Computed values

compound & space group & case & method & remark & result \\
\hline
NpAl3 & No. 221 & neutral neptunium vacancy, 32-atom supercell & rVV10 & doubtful: the moment doesn't fit the electron count, so bands are partly filled on this k-mesh & calculated gap between filled and empty levels 0.000 eV \\
CoB2O4 & No. 15 & - & HISS & not the ground state & calculated gap between filled and empty levels 4.797 eV; largest spin moment on one atom 2.718 μB \\
CsCaI3 & No. 63 & selenium-for-iodine substitution (5-fold site), substitution level 1/18 & DD-RSH-CAM & - & calculated gap between filled and empty levels 3.332 eV; net spin moment of the cell 1 μB; largest spin moment on one atom 0.546 μB \\
SnSiGe2 & No. 115 & boron-for-silicon substitution (site 2 of 2), substitution level 1/6 & DFT (r2SCAN) & - & calculated gap between filled and empty levels 0.000 eV \\
HgZn2SSe2 & No. 6 & neutral mercury antisite on the sulfur site (next to 3 Hg and 1 Zn), 24-atom supercell & hybrid DFT (HSE06) & doubtful & calculated gap between filled and empty levels 0.078 eV \\
Sr2HgPBi & No. 2 & - & HSEsol & - & calculated gap between filled and empty levels 0.197 eV \\
1T-TiS2 & - & rhodium-for-titanium substitution, substitution level 1/9 & optB86b-vdW & - & calculated gap between filled and empty levels 0.000 eV \\
β-Ga2Se3 & - & rhodium-for-gallium substitution (site 1 of 2), 8.33% Rh doping & hybrid DFT (HSE06) & - & calculated gap between filled and empty levels 0.905 eV \\
cubic InN & - & platinum-for-indium substitution, substitution level 1/27 & r²SCAN+rVV10 & - & calculated gap between filled and empty levels 0.000 eV \\
WMo3S4Te4 & Pmm2 & neutral Te vacancy (next to 3 Mo), 24-atom cell & r²SCAN+rVV10 & - & calculated gap between filled and empty levels 0.037 eV \\
In3Ga3As2Sb4 & No. 25 & zinc-for-gallium substitution (site 1 of 3), substitution level 1/6 & DFT-PBEsol & - & calculated gap between filled and empty levels 0.000 eV \\
Si4Ge3Sn & Amm2 & - & AM05 & - & calculated gap between filled and empty levels 0.000 eV \\
In4P2AsSb & No. 8 & neutral indium vacancy (site 2 of 8), 32-atom supercell & SG4 & - & calculated gap between filled and empty levels 0.000 eV \\
ZrSn4S4Se6 & No. 156 & antimony-for-selenium substitution (site 4 of 6), substitution level 1/18 & DD-RSH-CAM & doubtful & calculated gap between filled and empty levels 0.000 eV; net spin moment of the cell 0.000 μB; largest spin moment on one atom 0.000 μB \\
chalcopyrite CuInTe2 & - & - & vdW-DF3-opt2 & - & calculated gap between filled and empty levels 0.000 eV \\
In3AlAs4 & P-4m2 & Ga substituting for In (site 1 of 2), 1 in 12 & DFT-PBEsol & - & calculated gap between filled and empty levels 0.134 eV \\
Sn4S3Se5 & No. 156 & arsenic-for-selenium substitution (site 2 of 5), substitution level 1/15 & DSH & - & calculated gap between filled and empty levels 0.000 eV \\
SnPt3Se8 & No. 12 & neutral selenium vacancy (site 3 of 4), 24-atom supercell & r²SCAN+rVV10 & - & calculated gap between filled and empty levels 0.000 eV \\
2H-CuGaO2 & P63/mmc & Ti substituting for Ga, 1 in 8 & hybrid DFT (HSE06) & - & calculated gap between filled and empty levels 1.385 eV; net spin moment of the cell 0.998 μB; largest spin moment on one atom 0.901 μB \\
AgAuGa2Se4 & I-4 & - & TM & - & calculated gap between filled and empty levels 0.087 eV \\
Ba2LaRuO6 & No. 148 & gallium-for-ruthenium substitution, substitution level 1/4 & MS0 & not the ground state & calculated gap between filled and empty levels 0.000 eV \\
Ba2Zn2AsSbF2 & No. 99 & gallium-for-zinc substitution, substitution level 1/8 & hybrid DFT (HSE06) & - & calculated gap between filled and empty levels 0.000 eV \\
CeRu4P12 & Im-3 & neutral Ru vacancy, 34-atom cell & hybrid DFT (HSE06) & - & calculated gap between filled and empty levels 0.000 eV \\
MgSn2O3 & Pmmn & neutral Sn vacancy, 24-atom cell & vdW-DF3-opt2 & doubtful & calculated gap between filled and empty levels 0.078 eV \\
CdHg4Se3Te2 & No. 8 & neutral tellurium antisite on the selenium site (site 2 of 3), 30-atom supercell & hybrid DFT (HSE06) & - & calculated gap between filled and empty levels 0.095 eV \\
K2MoO3S & No. 2 & phosphorus-for-sulfur substitution, substitution level 1/4 & DD-RSH-CAM & - & calculated gap between filled and empty levels 3.217 eV; net spin moment of the cell 1 μB; largest spin moment on one atom 0.453 μB \\
In2GaN3 & No. 146 & neutral indium vacancy (site 1 of 2), 24-atom supercell & hybrid DFT (HSE06) & - & calculated gap between filled and empty levels 0.075 eV; net spin moment of the cell 3 μB; largest spin moment on one atom 0.550 μB \\
RbCN5O2 & P1 & Ba substituting for Rb, 1 in 4 & r²SCAN50 & - & calculated gap between filled and empty levels 4.374 eV; net spin moment of the cell 1 μB; largest spin moment on one atom 0.306 μB \\
Cd3Zn4O7 & No. 8 & - & LDA+U & - & calculated gap between filled and empty levels 0.000 eV \\
SnSi2 & No. 6 & neutral silicon vacancy (site 3 of 8), 24-atom supercell & hybrid DFT (HSE06) & - & calculated gap between filled and empty levels 0.000 eV \\
Ag2CuAsO4 & P1 & - & OFR2 & - & calculated gap between filled and empty levels 0.194 eV \\
La2PdO2 & No. 139 & gadolinium-for-lanthanum substitution, substitution level 1/10 & hybrid DFT (HSE06) & - & calculated gap between filled and empty levels 0.000 eV \\